[r²SCAN+rVV10] NaUBr4 (space group C2/m, monoclinic): zz component of the Na electric-field-gradient tensor in its principal axis system = 0.44 ×10²¹ V/m², Na quadrupolar asymmetry parameter ηQ = 0.46, Na NQCC (absolute value) = 1.11 MHz, maximum sodium nuclear quadrupole resonance (NQR) frequency = 0.576 MHz
[r²SCAN+rVV10] C12H30IKN6O6 (space group R-3): zz component of the I electric-field-gradient tensor in its principal axis system = 0.57 ×10²¹ V/m², I quadrupolar asymmetry parameter ηQ = 0.00, I NQCC (absolute value) = 9.50 MHz, maximum iodine nuclear quadrupole resonance (NQR) frequency = 2.85 MHz
[r²SCAN+rVV10] W3MoSe2S6 (space group P3m1): zz component of the Mo electric-field-gradient tensor in its principal axis system = -8.13 ×10²¹ V/m², Mo quadrupolar asymmetry parameter ηQ = 0.00, Mo NQCC (absolute value) = 4.33 MHz, maximum molybdenum nuclear quadrupole resonance (NQR) frequency = 1.30 MHz
[DFT-r2SCAN] Ca3CdN (space group Pm-3m, cubic): zz component of the Ca electric-field-gradient tensor in its principal axis system = -8.60 ×10²¹ V/m², Ca quadrupolar asymmetry parameter ηQ = 0.00, Ca NQCC (absolute value) = 8.49 MHz, maximum calcium nuclear quadrupole resonance (NQR) frequency = 1.82 MHz, zz component of the Cd electric-field-gradient tensor in its principal axis system = 0.00 ×10²¹ V/m², zz component of the N electric-field-gradient tensor in its principal axis system = 0.00 ×10²¹ V/m²
[r²SCAN+rVV10] RbSrBrCl2 (space group P4/mbm, tetragonal): zz component of the Rb electric-field-gradient tensor in its principal axis system = 3.00 ×10²¹ V/m², Rb quadrupolar asymmetry parameter ηQ = 0.90, Rb NQCC (absolute value) = 9.67 MHz, maximum rubidium nuclear quadrupole resonance (NQR) frequency = 5.45 MHz, zz component of the Sr electric-field-gradient tensor in its principal axis system = 3.04 ×10²¹ V/m², Sr quadrupolar asymmetry parameter ηQ = 0.00
[DFT-r2SCAN] La2CuAg (space group Pmc21): zz component of the Cu electric-field-gradient tensor in its principal axis system = -4.44 ×10²¹ V/m², Cu quadrupolar asymmetry parameter ηQ = 0.28, Cu NQCC (absolute value) = 23.6 MHz, maximum copper nuclear quadrupole resonance (NQR) frequency = 12.0 MHz, zz component of the Ag electric-field-gradient tensor in its principal axis system = -10.9 ×10²¹ V/m², Ag quadrupolar asymmetry parameter ηQ = 0.25
[r²SCAN+U+rVV10] HgCoCl4 (space group P-42c, tetragonal): zz component of the Co electric-field-gradient tensor in its principal axis system = 0.87 ×10²¹ V/m², Co quadrupolar asymmetry parameter ηQ = 0.87, Co NQCC (absolute value) = 8.87 MHz, maximum cobalt nuclear quadrupole resonance (NQR) frequency = 1.75 MHz, zz component of the Cl electric-field-gradient tensor in its principal axis system = -12.6 ×10²¹ V/m², Cl quadrupolar asymmetry parameter ηQ = 0.85
[DFT-r2SCAN] Sc4SbTeSe2 (space group P2/m, monoclinic): zz component of the Sb electric-field-gradient tensor in its principal axis system = -0.60 ×10²¹ V/m², Sb quadrupolar asymmetry parameter ηQ = 0.23, Sb NQCC (absolute value) = 7.83 MHz, maximum antimony nuclear quadrupole resonance (NQR) frequency = 2.32 MHz, zz component of the Te electric-field-gradient tensor in its principal axis system = 3.93 ×10²¹ V/m², Te quadrupolar asymmetry parameter ηQ = 0.26
[r²SCAN+U] BaLaMn2O5 (space group P4/mmm, tetragonal): zz component of the Ba electric-field-gradient tensor in its principal axis system = 8.08 ×10²¹ V/m², Ba quadrupolar asymmetry parameter ηQ = 0.00, Ba NQCC (absolute value) = 46.1 MHz, maximum barium nuclear quadrupole resonance (NQR) frequency = 23.1 MHz, zz component of the La electric-field-gradient tensor in its principal axis system = -7.18 ×10²¹ V/m², La quadrupolar asymmetry parameter ηQ = 0.00
[DFT-r2SCAN] MgGa2Al6 (space group C2/m, monoclinic): zz component of the Mg electric-field-gradient tensor in its principal axis system = -0.49 ×10²¹ V/m², Mg quadrupolar asymmetry parameter ηQ = 0.06, Mg NQCC (absolute value) = 2.35 MHz, maximum magnesium nuclear quadrupole resonance (NQR) frequency = 0.706 MHz, zz component of the Ga electric-field-gradient tensor in its principal axis system = 2.24 ×10²¹ V/m², Ga quadrupolar asymmetry parameter ηQ = 0.04
[DFT-r2SCAN] ZrTaCr (space group Imma, orthorhombic): zz component of the Zr electric-field-gradient tensor in its principal axis system = -2.41 ×10²¹ V/m², Zr quadrupolar asymmetry parameter ηQ = 0.74, Zr NQCC (absolute value) = 10.2 MHz, maximum zirconium nuclear quadrupole resonance (NQR) frequency = 2.83 MHz, zz component of the Ta electric-field-gradient tensor in its principal axis system = -4.99 ×10²¹ V/m², Ta quadrupolar asymmetry parameter ηQ = 0.12
[DFT-r2SCAN] LaPd7P2 (space group I4/mmm): zz component of the La electric-field-gradient tensor in its principal axis system = -6.19 ×10²¹ V/m², La quadrupolar asymmetry parameter ηQ = 0.00, La NQCC (absolute value) = 30.8 MHz, maximum lanthanum nuclear quadrupole resonance (NQR) frequency = 6.61 MHz, zz component of the P electric-field-gradient tensor in its principal axis system = 1.64 ×10²¹ V/m², P quadrupolar asymmetry parameter ηQ = 0.00
[DFT-r2SCAN] SrPdIrO6 (space group P-31c): zz component of the Sr electric-field-gradient tensor in its principal axis system = -5.26 ×10²¹ V/m², Sr quadrupolar asymmetry parameter ηQ = 0.00, Sr NQCC (absolute value) = 38.8 MHz, maximum strontium nuclear quadrupole resonance (NQR) frequency = 6.46 MHz, zz component of the O electric-field-gradient tensor in its principal axis system = -8.38 ×10²¹ V/m², O quadrupolar asymmetry parameter ηQ = 0.80
[DFT-r2SCAN] CsH2 (space group C2/m, monoclinic): zz component of the Cs electric-field-gradient tensor in its principal axis system = 3.39 ×10²¹ V/m², Cs quadrupolar asymmetry parameter ηQ = 0.00, Cs NQCC (absolute value) = 0.281 MHz, maximum cesium nuclear quadrupole resonance (NQR) frequency = 0.060 MHz
[r²SCAN+rVV10] SrSbAs (space group P21/m, monoclinic): zz component of the Sr electric-field-gradient tensor in its principal axis system = -0.55 ×10²¹ V/m², Sr quadrupolar asymmetry parameter ηQ = 0.10, Sr NQCC (absolute value) = 4.09 MHz, maximum strontium nuclear quadrupole resonance (NQR) frequency = 0.681 MHz, zz component of the Sb electric-field-gradient tensor in its principal axis system = -39.6 ×10²¹ V/m², Sb quadrupolar asymmetry parameter ηQ = 0.12
[DFT-r2SCAN] Ca2CuIrN2 (space group Pmmm, orthorhombic): zz component of the Ca electric-field-gradient tensor in its principal axis system = 3.35 ×10²¹ V/m², Ca quadrupolar asymmetry parameter ηQ = 0.08, Ca NQCC (absolute value) = 3.31 MHz, maximum calcium nuclear quadrupole resonance (NQR) frequency = 0.708 MHz, zz component of the Cu electric-field-gradient tensor in its principal axis system = -9.55 ×10²¹ V/m², Cu quadrupolar asymmetry parameter ηQ = 0.52